Crystal  System  Functional  Remark  Hf 4f7/2 BE (vs. E<sub>vac</sub> of the adsorbate-free surface, one-point calibration to experiment) [eV]
bare, unpassivated (001) surface of the monoclinic polymorph of HfO<sub>2</sub>  surface Hf atom (bonded to 5 O, and to Cl of the adsorbate; 0.6 Å below the adsorbate-free surface's top heavy atom) beside intact adsorbed HfCl4, adsorbate coverage of 0.95 per nm²  PBEsol ΔSCF on r2SCAN+rVV10 geometries  its lab check passed, but had no case like this; the surface is metastable, as it has a lower form; partly dissociated, with a bond stretched by over 18%; its calibration, in a metal, may not carry over; a bond of the surface opens; less sure for a transition metal in a compound  21.96